First-principles data

GGA-PBEsol gives V4GaSnC2 [P-6m2, no. 187] (on the lattice of V4GaGeC2) a wavenumber of the lowest-lying optical phonon at the Brillouin zone centre (negative if imaginary) of 99.37 1/cm.